Calculated properties

AlSb(110), 6.6 Å slab by SCAN → ionization energy 5.13 eV; vs expt.: ionisation energy = 5.22 eV (single crystal, (110) face, 2e+17 carriers per cm³, 300 K, p-type, photoemission threshold)
BaCdSbF in P4/nmm, (100) surface, 7.0 Å film by PBE+D3(BJ) → ionization energy 3.20 eV